According to optB88-vdW, CaRuO4 in I41/a (-0.5% biaxial strain in the (001) plane) (remark: doubtful: the gap is so narrow that the bands may be crossed or inverted) has a theoretical E_g of 0.09 eV.